crystal, space group, case, method, remark, result
Fe15Ni, Pm-3m, "neutral Fe vacancy (site 1 of 4), 32-atom cell", GGA-PBEsol, doubtful, net spin magnetisation per cell 66.08 Bohr magnetons
CoAuSn₆, R3̄, "silver substituting for gold, on 1 of 4 sublattice sites", HSE06 hybrid DFT, -, substitutional energy 0.5 eV